Simulation summary

Lu2MnPd2 (P4/mbm) was studied in r2SCAN, where its volume equals 20.2 Å³/atom.
Within r²SCAN+U, Li2VTe2O9 (P-1) is found to have a formation energy of -1.70 eV per atom.
Within r2SCAN, Na2AuH3 (R-3m) is found to have a volume of 14.1 Å³/atom.
Within r²SCAN+rVV10, RbCrO2 (R-3m) is found to have a calculated density of 5.49 g/cm3, a decomposition energy (negative if stable) of 20 meV atom⁻¹ and a cohesive energy per atom of 4.66 eV per atom.
LiCuGe (Cmcm) was studied in r2SCAN, where its magnetic moment equals 0.00 μB/atom.
Within r²SCAN+U, AgMnF3 (C2/m) (remark: the magnetic order is undecided) is found to have a largest atomic magnetic moment of 4.19 Bohr magnetons, a spontaneous magnetization of 0.00 T and an energy by which FM order is favored over the best competing order of -0.4 meV per magnetic atom.
LaAuO2 (Pbcm) was studied in HSE06, where its calculated lowest direct bandgap equals 0.97 eV.
CuPdGaGeSe4 (I-4) was studied in r²SCAN+rVV10, where its formation energy equals -0.30 eV per atom.
Within PBE, NaFeZr2F11 (C2/m) is found to have a largest atomic magnetic moment of 3.40 Bohr magnetons, a spontaneous magnetization of 0.00 T and an energy by which FM order is favored over the best competing order of -1 meV per magnetic atom.
Within r²SCAN, from the Fermi surface, Zr5BeIn3 (P6_3/mcm) is found to have an average plasma frequency of 2.57 eV.
LaOsIr3B4 (P2) was studied in PBE, where its volume equals 13.2 Å³/atom.
Bi2Ni5O12 (C2/m) was studied in r²SCAN+rVV10, where its largest atomic magnetic moment equals 1.53 Bohr magnetons, its spontaneous magnetization equals 0.00 T and its energy by which FM order is favored over the best competing order equals -7 meV per magnetic atom.
Mn2Fe2Se5 (C2) was studied in r2SCAN, where its calculated density equals 4.64 g/cm3, its decomposition energy (negative if stable) equals 46 meV atom⁻¹ and its cohesive energy per atom equals 3.75 eV per atom.
Within r²SCAN+U, CdMnO2 (C2/m) is found to have a largest atomic magnetic moment of 4.28 Bohr magnetons, a spontaneous magnetization of 0.00 T and an energy by which FM order is favored over the best competing order of -20 meV per magnetic atom.
Cs4CrS4 (I-43m) was studied in PBE, where its volume equals 66.1 Å³/atom.
Within r2SCAN, TiTaMoB6 (P-6m2) is found to have a calculated density of 8.20 g/cm3, a cohesive energy per atom of 6.87 eV per atom and an electronic DOS g(EF) of 0.37 per eV per atom.